Calculated properties

According to r2SCAN+rVV10//rev-vdW-DF2, gaseous AlC4H13N2 in the saturated vapor over solid Al2(C2H7N2)2(Me)4 (C2H7N2 has SMILES CN(C)[NH-]) (P-1 molecular crystal, 1 f.u. per primitive unit cell, hypothetical packing using the Ga analogue as template) (remark: the same calculation in rev-vdW-DF2 missed its lab check on differences between like compounds; melting and decomposition are ignored; a very soft mode may overstate the entropy and pressure) has an amount fraction at the temperature at which the equilibrium vapour pressure is 1 Torr of 3.1e-09.
According to r2SCAN+rVV10//rev-vdW-DF2, gaseous HfC10H27N3Si in the saturated vapor over solid Hf2(C6H15NSi)2(NMe2)4 (C6H15NSi has SMILES CC[Si]([N-2])(CC)CC) (P21/c molecular solid, 2 f.u. in each primitive cell, hypothetical packing borrowed from the analogous titanium compound) (remark: the same calculation in rev-vdW-DF2 missed its lab check on differences between like compounds; melting and decomposition are ignored) has an amount fraction at the temperature at which the equilibrium vapour pressure is 1 Torr of 4e-26.
At the PBE0-D4//rev-vdW-DF2 level, gaseous VC12H28O4 in the saturated vapor over solid V2(OiPr)8 (molecular crystal, SG P-1, 1 f.u./primitive cell) (remark: the same calculation in rev-vdW-DF2 missed its lab check on differences between like compounds; melting and decomposition are ignored; this method overstates metal-organics' vapor pressures, on average over tenfold) shows an amount fraction at the temperature at which the equilibrium vapour pressure is 1 Torr of 1.
According to r2SCAN+rVV10//rev-vdW-DF2, gaseous Ti2(dmae)4(C2H4O2)2 in the saturated vapor over solid Ti2(dmae)4(C2H4O2)2 (C2H4O2 has SMILES [O-]CC[O-]) (molecular crystal, SG P-1, 1 f.u./primitive cell) (remark: the same calculation in rev-vdW-DF2 missed its lab check on differences between like compounds; melting and decomposition are ignored) has an amount fraction at the temperature at which the equilibrium vapour pressure is 1 Torr of 0.015.
According to r2SCAN-D4//rev-vdW-DF2, gaseous Al2(C11H23NO3)2(Me)2 in the saturated vapor over solid Al2(C11H23NO3)2(Me)2 (C11H23NO3 has SMILES COCCN(CC(C)(C)[O-])CC(C)(C)[O-]) (molecular crystal, SG P-1, 1 f.u./primitive cell) (remark: the same calculation in rev-vdW-DF2 missed its lab check on differences between like compounds; melting and decomposition are ignored; this method overstates metal-organics' vapor pressures, on average over tenfold) has an amount fraction at the temperature at which the equilibrium vapour pressure is 1 Torr of 1.
According to r2SCAN-D4//rev-vdW-DF2, gaseous BiBr3 in the saturated vapor over solid BiBr3 (layered solid with C2/m symmetry and 2 formula units per primitive unit cell) (remark: the same calculation in rev-vdW-DF2 missed its lab check on differences between like compounds; melting and decomposition are ignored) has an amount fraction at the temperature at which the equilibrium vapour pressure is 1 Torr of 1.
According to rev-vdW-DF2, gaseous Cd2(C12H28NP2Se2)2(Me)2 in the saturated vapor over solid Cd2(C12H28NP2Se2)2(Me)2 (C12H28NP2Se2 has SMILES CC(C)P(=[Se])(N=P([Se-])(C(C)C)C(C)C)C(C)C) (molecular crystal, SG P-1, 1 f.u./primitive cell) (remark: this method missed its lab check on differences between like compounds; melting and decomposition are ignored; this method overstates metal-organics' vapor pressures, on average over tenfold; this functional's sublimation energies depend on the pseudopotentials) has an amount fraction at the temperature at which the equilibrium vapour pressure is 1 Torr of 2e-08.
According to r2SCAN-D4//rev-vdW-DF2, gaseous PtCCl2O in the saturated vapor over solid Pt2(CO)2Cl4 (molecular crystal, space group P42/m, Z = 2 in the primitive cell) (remark: the same calculation in rev-vdW-DF2 missed its lab check on differences between like compounds; melting and decomposition are ignored; this method overstates metal-organics' vapor pressures, on average over tenfold) has an amount fraction at the temperature at which the equilibrium vapour pressure is 1 Torr of 5.5e-17.
At the r2SCAN-D4//rev-vdW-DF2 level, gaseous VF5 in the saturated vapor over solid VF5 (chain structure, space group Pnma, 8 formula units per primitive cell) (remark: the same calculation in rev-vdW-DF2 missed its lab check on differences between like compounds; melting and decomposition are ignored) shows an amount fraction at the temperature at which the equilibrium vapour pressure is 1 Torr of 1.
According to r2SCAN+rVV10//rev-vdW-DF2, gaseous Ga2(C3H7S)6 in the saturated vapor over solid Ga2(C3H7S)6 (C3H7S has SMILES CC(C)[S-]) (molecular crystal (P-1, 1 f.u. per primitive cell), hypothetical Al-analogue packing, disordered crystal modelled with a single ordered arrangement) (remark: the same calculation in rev-vdW-DF2 missed its lab check on differences between like compounds; melting and decomposition are ignored) has an amount fraction at the temperature at which the equilibrium vapour pressure is 1 Torr of 0.29.